First-principles data

orthorhombic Cu₃Si (tricopper silicide) (space group Pmm2, orthorhombic) by HISS -> calculated band gap 0.00 eV
triclinic Bi₂InTe (space group P1̄, triclinic) by HSE06 -> calculated band gap 0.00 eV
monoclinic ordered In₀.₅Al₀.₅Cl₃ (space group C2, monoclinic), under biaxial strain of +1% in the (001) plane, other dimensions fixed by HSE06+D3 -> calculated band gap 5.23 eV
trigonal HgCd₃S₂Te₂ (space group P3m1, trigonal), +2% strain applied along the [0001] axis by r2SCAN+rVV10+SOC -> calculated band gap 0.00 eV
TiNb2MoN4 (space group P3m1) by HSEsol -> calculated band gap 0.00 eV
cubic Co₄ZrMg (space group F4̄3m, cubic) by MS0 -> calculated band gap 0.00 eV
AlBr2I (space group P63/mmc) by HSE06 -> calculated band gap 0.00 eV
orthorhombic ordered Sn₀.₅Ge₀.₅ (space group Pmma, orthorhombic), at p = 2 GPa by HSE06 -> calculated band gap 0.00 eV